Calculated properties

Within r²SCAN, Mg₃Zn₃S₂Te₂Se₂ (Cm) is found to have a theoretical density of 4.076 g/cc, a mean nearest-neighbour (NN) spacing of 2.474 angstrom, a length of lattice vector a of 18.02 angstrom, a unit cell dimension b of 4.158 angstrom, a cell length c of 8.353 angstrom and a β (conventional cell) of 103.7 °.

Within r²SCAN, TaTiRu₃ (Cmcm) is found to have a theoretical density of 11.79 g/cc, a mean nearest-neighbour (NN) spacing of 2.602 angstrom, a length of lattice vector a of 4.378 angstrom, a unit cell dimension b of 15.63 angstrom, a cell length c of 4.378 angstrom and an average of the 14 shortest interatomic distances from the Ti site of 2.858 angstrom.

RbAcSeTe (R3m) was studied in r²SCAN, where its theoretical density equals 5.365 g/cc, its mean nearest-neighbour (NN) spacing equals 3.312 angstrom, its length of lattice vector a equals 4.735 angstrom, its cell length c equals 24.83 angstrom and its average of the 6 shortest interatomic distances from the Rb site equals 3.630 angstrom.

Within r²SCAN, TaNbWCu₃ (Pm) is found to have a theoretical density of 12.46 g/cc, a mean nearest-neighbour (NN) spacing of 2.634 angstrom, a length of lattice vector a of 4.741 angstrom, a unit cell dimension b of 2.697 angstrom, a cell length c of 6.764 angstrom and a β (conventional cell) of 92.47 °.

Within r²SCAN, Co3AsTe4 (I-42m) (remark: doubtful: the run may have ended in a false, metastable or unconverged electronic or spin state) is found to have a theoretical density of 5.727 g/cc, a mean nearest-neighbour (NN) spacing of 2.590 angstrom, a length of lattice vector a of 6.065 angstrom, a cell length c of 12.01 angstrom and an average of the 4 shortest interatomic distances from the Co site of 2.569 angstrom.

Within GGA-PBEsol, Ba2ZnAl (R3m) is found to have a theoretical density of 3.978 g/cc, a mean nearest-neighbour (NN) spacing of 3.029 angstrom, a length of lattice vector a of 4.461 angstrom, a cell length c of 26.66 angstrom and an average of the 3 shortest interatomic distances from the Zn site of 2.576 angstrom.

ScSb₃SeTe₅ (Pm) was studied in r2SCAN+D3(BJ), where its theoretical density equals 5.953 g/cc, its mean nearest-neighbour (NN) spacing equals 2.860 angstrom, its length of lattice vector a equals 7.320 angstrom, its unit cell dimension b equals 4.184 angstrom, its cell length c equals 10.55 angstrom and its β (conventional cell) equals 103.2 °.

Li₂HgGeTe₄ (I-42m) was studied in r²SCAN, where its theoretical density equals 5.306 g/cc, its mean nearest-neighbour (NN) spacing equals 2.666 angstrom, its length of lattice vector a equals 6.285 angstrom, its cell length c equals 12.64 angstrom and its average of the 4 shortest interatomic distances from the Li site equals 2.722 angstrom.

Within r²SCAN, LiTlRuH₆ (P312) is found to have a theoretical density of 5.556 g/cc, a mean nearest-neighbour (NN) spacing of 1.782 angstrom, a length of lattice vector a of 4.788 angstrom, a cell length c of 4.794 angstrom and an average of the 6 shortest interatomic distances from the Tl site of 2.432 angstrom.

CaSiO3 (P212121) was studied in r²SCAN, where its theoretical density equals 2.862 g/cc, its mean nearest-neighbour (NN) spacing equals 1.738 angstrom, its length of lattice vector a equals 4.307 angstrom, its unit cell dimension b equals 5.354 angstrom, its cell length c equals 11.69 angstrom and its average of the 7 shortest interatomic distances from the Ca site equals 2.542 angstrom. In the lab, CaSiO3 (phase not stated) shows a density of 2.915 g/cm³ (293 K).

K₂Li₂SSe (P4mm) was studied in GGA-PBEsol, where its theoretical density equals 2.507 g/cc, its mean nearest-neighbour (NN) spacing equals 2.778 angstrom, its length of lattice vector a equals 4.366 angstrom, its cell length c equals 7.059 angstrom and its average of the 9 shortest interatomic distances from the K site equals 3.258 angstrom.

ordered Mg₀.₈Zn₀.₂S (R-3m) was studied in r²SCAN, where its theoretical density equals 3.093 g/cc, its mean nearest-neighbour (NN) spacing equals 2.582 angstrom, its length of lattice vector a equals 3.661 angstrom, its cell length c equals 44.79 angstrom and its average of the 6 shortest interatomic distances from the S site equals 2.588 angstrom.